Simulation summary

We ran RPBE on F_i at the Σ3 (111)[1-10] STGB in CsCl-type IrAl (Γ = 1/0.62 atoms/nm²) (remark: not checked against measurements) and found that its interstitial segregation energy from bulk IrAl at the lowest-energy segregation site (negative if exothermic) is -2.79 eV.